At the PW6B95-D3(BJ)//ωB97X-D3(BJ) level, an intermediate along the protonolysis pathway PtF5I(g) + HI(g) → PtF4I2(g) + HF(g) (triplet, whose only reacting bonds are the old Pt-F and the new H-F) (remark: not checked against measurements; strong spin-orbit coupling is left out) shows an enthalpy relative to the separated reactants at 298 K of -197.7 kJ mol⁻¹. According to ωB97M-V//ωB97X-D3(BJ), an intermediate of the gas-phase oxidative addition TaHCp2 + N2H4 → TaH(NH2)2Cp2 (triplet spin state, new bonds formed and old bonds not yet broken) (remark: not checked against measurements; strong spin-orbit coupling is left out) has an enthalpy relative to the separated reactants at 298 K of 74.1 kJ mol⁻¹. According to ωB97M-V//ωB97X-D3(BJ), an intermediate of the gas-phase insertion CoCl2 + SiF2 → Co(SiClF2)Cl (quartet, with both the old and the new bonds) (remark: not checked against measurements) has an enthalpy relative to the separated reactants at 298 K of -72.2 kJ mol⁻¹. According to ωB97M-V//ωB97X-D3(BJ), the product complex of the gas-phase ligand exchange Al(CH3CH(CH3)O)(CH3)2 + Ga(CH3)3 → Al(CH3)3 + Ga(CH3CH(CH3)O)(CH3)2 (spin-zero state) (remark: not checked against measurements) has an enthalpy relative to the separated reactants at 298 K of -109.5 kJ mol⁻¹. According to r²SCAN-D4//ωB97X-D3(BJ), the reactant complex of the gas-phase ligand exchange GaH(C2H5)2 + AlH3 → GaH2(C2H5) + AlH2(C2H5) (singlet) (remark: not checked against measurements) has an enthalpy relative to the separated reactants at 298 K of -141.2 kJ mol⁻¹. At the ωB97M-V//ωB97X-D3(BJ) level, the pre-reaction complex of the gas-phase ligand exchange ScBr3 + GeH4 → ScHBr2 + GeH3Br (spin-zero state) (remark: not checked against measurements) shows an enthalpy relative to the separated reactants at 298 K of -41.4 kJ mol⁻¹. At the PBE0-D3(BJ)//ωB97X-D3(BJ) level, the pre-reaction complex of the gas-phase ligand exchange ZrH2F2 + AlH3 → ZrH3F + AlH2F (spin-zero state) (remark: not checked against measurements) shows an enthalpy relative to the separated reactants at 298 K of -168.7 kJ mol⁻¹. At the ωB97M-V//ωB97X-D3(BJ) level, the product complex of the gas-phase reaction Ru(cyclo[CHCHCHCHN])(EtCp) + Si(NH2)4 → Ru(cyclo[CHCHCHCHN])(NHSi(NH2)3) + EtCpH (singlet; second reactant: a molecular model of an amino group; surface modeled: silicon nitride; EtCpH: 1-ethylcyclopentadiene) (remark: not checked against measurements) shows an enthalpy relative to the separated reactants at 298 K of 153.9 kJ mol⁻¹. At the r²SCAN-D4//ωB97X-D3(BJ) level, the reactant complex of the gas-phase ligand exchange Ir(EtCp)(CO)2 + AlH3 → IrH(CO)2 + AlH2(EtCp) (spin-zero state) (remark: not checked against measurements) shows an enthalpy relative to the separated reactants at 298 K of -85.7 kJ mol⁻¹. At the ωB97M-V//ωB97X-D3(BJ) level, the exit-channel complex of the gas-phase Ga(CH3)F2 + Al(CH3)3 → Ga(CH3)2F + Al(CH3)2F ligand exchange (spin-zero state) (remark: not checked against measurements) shows an enthalpy relative to the separated reactants at 298 K of -280.8 kJ mol⁻¹. According to PW6B95-D3(BJ)//ωB97X-D3(BJ), the encounter complex in the gas-phase protolytic reaction of Al(NH2)2F with NH3 yielding Al(NH2)3 and HF (spin-zero state) (remark: not checked against measurements) has an enthalpy relative to the separated reactants at 298 K of -99.2 kJ mol⁻¹. At the PBE0-D3(BJ)//ωB97X-D3(BJ) level, the prereaction complex for gas-phase formation of RhCl3(CO) from RhCl(CO) and Cl2 by oxidative addition (OA) (triplet spin state) (remark: not checked against measurements) shows an enthalpy relative to the separated reactants at 298 K of -32.6 kJ mol⁻¹. At the ωB97M-V//ωB97X-D3(BJ) level, a ligand-exchange intermediate for BBr3(g) + Al(CH3)2Cl(g) → BBr2Cl(g) + Al(CH3)2Br(g) (total spin 0, having both the existing and the new bonds) (remark: not checked against measurements) shows an enthalpy relative to the separated reactants at 298 K of -39.4 kJ mol⁻¹. According to PW6B95-D3(BJ)//ωB97X-D3(BJ), the reactant complex of the gas-phase ligand exchange Ru(acac)2(CO)2 + Al(CH3)2Cl → Ru(acac)Cl(CO)2 + Al(acac)(CH3)2 (singlet; acac: acetylacetonate) (remark: not checked against measurements) has an enthalpy relative to the separated reactants at 298 K of -98.6 kJ mol⁻¹. At the PW6B95-D3(BJ)//ωB97X-D3(BJ) level, the reactant complex of the gas-phase abstraction MoH2(EtCp)2 + O → MoH(EtCp)2 + OH (triplet) (remark: not checked against measurements) shows an enthalpy relative to the separated reactants at 298 K of -128.4 kJ mol⁻¹. According to PW6B95-D3(BJ)//ωB97X-D3(BJ), the reactant complex of the gas-phase oxidative addition Rh(EtCp)(CO) + CH3CH2I → Rh(C2H5)(EtCp)I(CO) (spin-zero state) (remark: not checked against measurements) has an enthalpy relative to the separated reactants at 298 K of -116.4 kJ mol⁻¹.